DFT results

formula & system & theory & remark & result \\
\hline
the reaction Ir(cod)(Cp)* → Ir(cod)* + (Cp)* on Ir(111) precovered with 1.2 (Cp) per nm² & 1.61 nm² cell, cod: 1,5-cyclooctadiene & harmonic transition-state theory on optB88-vdW//rev-vdW-DF2 & the same calculation in rev-vdW-DF2 missed its lab check on clean surfaces' barriers; any barrier to entering the layer is left out; DFT didn't follow the whole path; may be too fast, as any rise to the separated fragments isn't counted & log10(reaction probability per collision from the gas) at 300 °C, site blocking by the layer ignored -4.0 \\
MoCl5(ads) → MoCl4(ads) + Cl(ads) on Mo(321) at an Al precoverage of 5.4 nm⁻² & periodic surface cell of 1.11 square nanometres & harmonic transition-state theory on RPBE//rev-vdW-DF2 & may be too fast, as any rise to the separated fragments isn't counted & log10 of the reactive sticking coefficient at 300 °C 0.0 \\
the reaction CH3OH* → CH2OH* + H* on Rh(211) precovered with 1.7 (Cp) per nm² & 1.78 nm² cell & harmonic transition-state theory on r2SCAN+rVV10//rev-vdW-DF2 & the same calculation in rev-vdW-DF2 missed its lab check on clean surfaces' barriers; the search may have missed a lower arrangement of the layer; any barrier to entering the layer is left out; the slab's lower magnetic state isn't used & log10(reaction probability per collision from the gas) at 300 °C, site blocking by the layer ignored -0.2 \\
the reaction Ru(PhEt)(chd)* → Ru(cyclo[CH2CHCHCHCHCH])(PhEt)* + H* on Ru(10-15) precovered with 5.9 NH per nm² & 1.69 nm² cell, PhEt: ethylbenzene, chd: 1,3-cyclohexadiene & harmonic transition-state theory on rev-vdW-DF2 & this method missed its lab check on clean surfaces' barriers; the barrier may be far too high, as the path may not begin at the reactant's lowest pose; the layer rearranges into a higher form than its reference, and a lower one may exist; the search may have missed a lower arrangement of the layer; the barrier may be too low, as DFT didn't follow the whole path; may be too fast, as any rise to the separated fragments isn't counted & log10(reaction probability per collision from the gas) at 300 °C, site blocking by the layer ignored 0.0 \\